crystal, space group, case, theory, remark, result
wurtzite GaN, P63mc, "Mn on Ga's site next to O on N's site, in its lowest form at each charge", HSE, not checked against measurements, "lowest eigenvalue of the elastic dipole tensor in charge state +1, with the Fermi level at the VBM (positive for lattice expansion) -4.3 eV; middle principal elastic dipole moment at charge +1, Fermi level at VBM (sign convention: positive expands the crystal) 5.1 eV; largest principal elastic dipole component, q = +1, Fermi level referenced to and set at the VBM (positive sign for lattice dilation) 6.4 eV"
monoclinic HfO2, -, "Lu_{Hf}–C_{O} center, in its lowest form at each charge", HSE, the supercell may bias an open shell's anisotropy; not checked against measurements, minimum principal component of the elastic dipole tensor for q = 0 (positive = expansive) 3.6 eV; second-largest principal component of the elastic dipole tensor for charge state 0 (positive if the defect expands the lattice) 10.2 eV; largest eigenvalue of the defect force-dipole tensor at charge 0 (positive when the defect expands the lattice) 17.7 eV
4H-SiC, P63mc, "Mg on Si's site next to O on C's site, in its lowest form at each charge", HSE, not checked against measurements, "lowest eigenvalue of the elastic dipole tensor in charge state -1, with the Fermi level at the VBM (positive for lattice expansion) 5.5 eV; middle principal elastic dipole moment at charge -1, Fermi level at VBM (sign convention: positive expands the crystal) 8.4 eV; largest principal elastic dipole component, q = -1, Fermi level referenced to and set at the VBM (positive sign for lattice dilation) 17.5 eV"